Compound  Space group  Functional  Calculated band gap Eg [eV]  measured
3R-tungsten disulphide  #160  DFT-LDA  0.96  optical gap = 2.07 eV (3R)